(0001)-oriented wurtzite AlN between short-circuited (110)-oriented IrAl electrodes, 8 cation planes thick, CsCl-type IrAl strained to fit the film, abrupt single-domain model, polarized from bottom to top, with one N vacancy in the outermost layer at the bottom interface, one per 83 Å², neutral cell by LDA on r²SCAN+rVV10 geometries (remark: not checked against measurements; the electrode is strained by up to 5.8%; an electrode reconstructed) → energy of vacancy formation (uncorrected, N<sub>2</sub> reservoir at 0 K) 2.32 eV